Computed values

| crystal | symmetry | case | functional | remark | result |
|---|---|---|---|---|---|
| Al9 Ca1 Pt2 | P6/mmm | -2% biaxial strain in the (0001) plane | DFT-PBEsol | - | near-Fermi-level density of states (DOS, window half-width ≈ 0.4 eV) 0.289 states/eV per atom |
| BaPbHf2O6 | Cm | - | DFT-PBEsol | doubtful: it relaxed to a cell whose proportions differ from the given one's by over 8% | volume per atom 14.4 Å³ per atom |
| S5 Ta1 V1 | I4mm | at 2 GPa | DFT-PBEsol | - | volume per atom 29.9 Å³ per atom |
| C15b Laves phase MgCu4Sn | - | +0.75% uniaxial strain along [110] | BLYP | doubtful | near-Fermi-level density of states (DOS, window half-width ≈ 0.2 eV) 0.143 states/eV per atom |
| ordered W0.5Mo0.5 | Pmmm | - | DFT-PBEsol | - | near-Fermi-level density of states (DOS, window half-width ≈ 0.2 eV) 0.528 states/eV per atom |
| Ge3 S1 Se1 Te1 | P3m1 | - | DFT-PBEsol | - | orientationally averaged effective hole mass (harmonic average) 0.135 m0; modulus of rigidity (Hill average) 29.14 GPa; isotropic Young's modulus in the Voigt–Reuss–Hill (VRH) scheme 72.82 GPa; elastic stiffness constant C11 115.2 GPa; elastic stiffness constant C12 26.72 GPa |
| cubic Ba2BiTaO6 | - | - | DFT (LDA) | doubtful: it includes the strain energy of another functional's geometry | formation enthalpy -2.84 eV per atom |
| Hf2 O6 Ti1 | P-3m1 | at 5 GPa | DFT-PBE | - | theoretical Eg^dir 2.136 eV |
| Mn3 O8 Ru1 | Pm | +1.6% uniaxial strain along [100] | DFT-PBE | not the ground state; doubtful | a 4.811 angstrom; lattice parameter b 2.898 angstrom; lattice constant c 9.256 angstrom; density ρ 5.068 g/cm³; mean nearest-neighbor separation 1.910 angstrom; shortest Ru–neighbor distance in the first coordination shell 1.945 angstrom |
| Br1 Cl2 Cs1 Pb1 | P4/mmm | - | PET-OMAD-S+D3(BJ) (machine-learned potential) | without LO-TO splitting | highest-frequency Γ mode without LO–TO splitting 157 cm⁻¹ |
| PtTiN2 | R-3m | - | DFT-r2SCAN | - | near-Fermi-level density of states (DOS, window half-width ≈ 0.2 eV) 0.558 states/eV per atom; average electron speed at the Fermi level 4.167 10⁵ m/s |
| Si4 Ti1 V1 | F222 | - | DFT-r2SCAN | doubtful: it includes the strain energy of another functional's geometry | formation enthalpy -0.47 eV per atom |
| Mn2Cu3ZnF12 | Cmmm | - | DFT-r2SCAN | - | net spin moment 0.72 Bohr magnetons per atom |
| As2 In6 P1 Sb3 | Cm | +1% biaxial strain in the (100) plane | MACE-MPA-0 (machine-learned potential) | - | volume per atom 27.3 Å³ per atom |
| Ge1 Pd2 | P63/mmc | at 6 GPa | WC | - | near-Fermi-level density of states (DOS, window half-width ≈ 0.2 eV) 0.526 states/eV per atom |
| Ga2 Ge2 Pd3 Pt1 | Pm | - | DFT-r2SCAN | - | theoretical E_gap 0.00 eV |
| W3MoSe8 | Pmm2 | -0.8% uniaxial strain along [100] | HSE06@PBE | - | theoretical E_gap 1.36 eV |
| Mo1 N3 Ti2 | Immm | at 12 GPa | DFT-r2SCAN | - | distance from Ti to its farthest first-shell neighbor 2.115 angstrom; volumetric change -3.493 % |
| mercury monochloride | I41/amd | - | DFT-PBE | doubtful | near-Fermi-level density of states (DOS, window half-width ≈ 0.2 eV) 0.435 states/eV per atom |
| Bi2 In1 Sb3 Te9 | - | sheet | HSE06@PBE | - | theoretical Eg^dir 1.138 eV |
| karrooite (magnesium dititanate) | Cmcm | -2% biaxial strain in the (100) plane | SCAN | doubtful | me* 1.88 m0 |
| Al2 Ge1 O7 Si1 | Cm | - | DFT-r2SCAN | - | me* 0.45 m0 |
| Bi2 Mn1 Se2 Te2 | R3m | - | r2SCAN+rVV10 | - | net spin moment 0.71 Bohr magnetons per atom |
| Ac2 Sn1 Zn1 | Fm-3m | - | DFT-PBEsol | - | B0 49 GPa |
| Hf2NbO6 | P-3m1 | - | MACE-MPA-0 (machine-learned potential) | without LO-TO splitting | highest-frequency Γ mode without LO–TO splitting 595 cm⁻¹ |
| Ge1 In1 Sc1 Te4 | I-4m2 | - | MACE-MPA-0 (machine-learned potential) | - | softest optical mode frequency at q = 0 (negative if unstable) -67.73 cm⁻¹ |
| Mn1 O6 Sr2 Ti1 | P4/mmm | +2% uniaxial strain along [100] | LAK | not the ground state | largest atomic spin magnetic moment 2.723 μ_B |
| Hg3 Mn4 Pd1 | Im-3m | - | DFT-r2SCAN | - | theoretical E_gap 0.00 eV |
| O6 Sn1 Sr1 Ti2 | Amm2 | - | DFT-PBE | - | me* 0.80 m0 |
| Ge3 Sc2 Se3 Te3 | C2/m | - | DFT-r2SCAN | - | theoretical Eg^dir 0.650 eV |
| As6 Ga5 In1 | P3m1 | -2% uniaxial strain along [0001] | DFT-r2SCAN | - | volume per atom 23.4 Å³ per atom |
| Co2 Cu1 | I4/mcm | - | SCAN | - | near-Fermi-level density of states (DOS, window half-width ≈ 0.2 eV) 0.763 states/eV per atom; electron spin polarization in an energy window around EF -62.46 %; largest atomic spin magnetic moment 1.927 μ_B |